{"compound": "tetragonal Ti₂CN", "space_group": "I4₁/amd", "method": "HSE06", "density of electronic states g(E) within roughly 0.2 eV on either side of the Fermi level [states/eV per atom]": 0.237}
{"compound": "orthorhombic NiPtLa", "space_group": "Imma", "method": "LDA (VWN)", "density of electronic states g(E) within roughly 0.2 eV on either side of the Fermi level [states/eV per atom]": 0.514}
{"compound": "Ca2RhPt3", "space_group": "R-3m", "method": "WC", "density of electronic states g(E) within roughly 0.2 eV on either side of the Fermi level [states/eV per atom]": 0.420}
{"compound": "CuAgHgSnSe2Te2", "space_group": "C2", "system": "+1.6% biaxial strain in the (010) plane", "method": "LDA", "density of electronic states g(E) within roughly 0.2 eV on either side of the Fermi level [states/eV per atom]": 0.105}
{"compound": "NaCl-type InTe", "system": "[111] axis strained uniaxially by -1%", "method": "N12", "density of electronic states g(E) within roughly 0.2 eV on either side of the Fermi level [states/eV per atom]": 0.485, "⟨v_F⟩ [10⁵ m/s]": 9.549, "strain energy per atom [meV atom⁻¹]": 0.407, "uniaxial stress σ (positive in tension) [GPa]": -0.378}
{"compound": "rhombohedral Ag₅Pt₃", "space_group": "R3̄m", "method": "PBEsol", "remark": "doubtful", "density of electronic states g(E) within roughly 0.2 eV on either side of the Fermi level [states/eV per atom]": 0.384}
{"compound": "orthorhombic HgCu₂GeSe₂Te₂", "space_group": "Fmm2", "method": "vdW-DF3-opt2", "density of electronic states g(E) within roughly 0.2 eV on either side of the Fermi level [states/eV per atom]": 0.107}
{"compound": "monoclinic AuGeAs₂", "space_group": "C2/m", "system": "at 5 GPa", "method": "PBEsol", "density of electronic states g(E) within roughly 0.2 eV on either side of the Fermi level [states/eV per atom]": 0.332, "⟨v_F⟩ [10⁵ m/s]": 9.262}
{"compound": "AlV₂C MAX phase", "system": "[112̄0] axis strained uniaxially by -1%", "method": "HSE06", "density of electronic states g(E) within roughly 0.2 eV on either side of the Fermi level [states/eV per atom]": 0.416, "strain energy per atom [meV atom⁻¹]": 1.134, "uniaxial stress σ (positive in tension) [GPa]": -3.148}
{"compound": "rhombohedral CrPbF₆", "space_group": "R3̄", "method": "vdW-DF-C09", "density of electronic states g(E) within roughly 0.2 eV on either side of the Fermi level [states/eV per atom]": 0.849, "spin polarisation of the electronic states near the Fermi level [%]": 100, "largest local spin magnetic moment μ_spin [μB]": 1.851}
{"compound": "SrAuAs", "space_group": "P-6m2", "system": "on the lattice of SrAuP", "method": "r2SCAN", "density of electronic states g(E) within roughly 0.2 eV on either side of the Fermi level [states/eV per atom]": 0.192}
{"compound": "Mg2Sc2Pt3", "space_group": "R-3m", "method": "OFR2", "density of electronic states g(E) within roughly 0.2 eV on either side of the Fermi level [states/eV per atom]": 0.547}